First-principles data

Calculations on orthorhombic Al₅Pd₆ (Immm, #71) with r²SCAN yield a lattice constant a of 4.294 Å, a lattice constant b of 5.892 Å, a lattice constant c of 12.89 Å, a density of 7.878 g/cm³, a mean distance to the nearest neighbour of 2.592 Å and a shortest distance between two atoms of 2.578 Å.
Calculations on a Ga substitutional on Au (GaAu) in purple plague (AuAl₂) (Fm-3m, #225) (12.5% Ga doping) with r²SCAN yield a lattice constant a of 6.009 Å, a mean distance from the doped site to its 8 nearest neighbours of 2.645 Å and a change in volume per atom of -0.098 %.
Calculations on an As substitutional on N (AsN) (site 2 of 8) in trigonal ordered In₀.₆₂₅Ga₀.₂₅Al₀.₁₂₅N (P3m1, #156) (1 out of 24) with r²SCAN yield a lattice constant a of 3.422 Å, a lattice constant c of 22.48 Å, a mean distance from the doped site to its 4 nearest neighbours of 2.477 Å and a change in volume per atom of 2.787 %.
Calculations on Mg substituting for Ti in ZrTi6Sb6 (P6/mmm) (1 in 12) with r²SCAN yield a lattice constant a of 5.684 Å, a lattice constant c of 9.352 Å, a mean distance from the doped site to its 10 nearest neighbours of 2.884 Å and a change in volume per atom of 0.891 %.